Calculated properties

C on O's site with added H near the interface of amorphous SiO2 on amorphous InGaZnO4 (1.7 Å into the amorphous InGaZnO4 from interface 1) was studied in DFT-HSE06 (remark: one site in one model; a metastable level; the passivant doesn't stay bonded at the defect; its depth differs with its charge; this method missed its lab check), where its (0/-1) charge transition level above the VBM of amorphous InGaZnO<sub>4</sub> equals 2.02 eV.